Calculated properties

compound; system; functional; remark; reaction energy per molecule relative to the uncoated surface and gas-phase molecules (negative = favorable) [eV]; substrate work function before coating [eV]
clean Pt(111) single-crystal surface; ordered monolayer of the phosphonic acid C11H23O3P (R-PO(OH)2 → RPO3H* + ½ H2, R = undec-10-enyl), coverage 3.75 molecules nm⁻², 1 per surface cell; r2SCAN+rVV10 on rev-vdW-DF2 geometries; not checked against measurements; -1.85; 5.84